Simulation summary

mBEEF predicts that Hf4ZrTiN2 (space group C2/m) (remark: doubtful: it includes the strain energy of another functional's geometry) has a ΔH_mix relative to Hf₂TiN (Immm) and Hf₂ZrN (Immm) of 16.61 meV/atom.